Computed values

crystal  case  method  result
CH<sub>3</sub>OH* → CH<sub>3</sub>* + OH* elementary step on ruthenium (10-15) with 1.2 1,3-cyclohexadiene molecules per square nanometre  1.69 nm² cell, chd: 1,3-cyclohexadiene  RPBE//rev-vdW-DF2  forward barrier E<sub>a</sub>,fwd, referenced to the adsorbed reactant 1.50 eV; reverse activation barrier from the separately adsorbed products 2.61 eV; transition-state energy referenced to the vapour-phase reactant 1.36 eV
gaseous AlH2(iBu)  name: dihydrido(isobutyl)aluminium  G0W0@ωB97X-D3(BJ)//ωB97X-D3(BJ)  binding energy of the occupied level numbered 1 from the HOMO, degenerate sets counted once 10.0 eV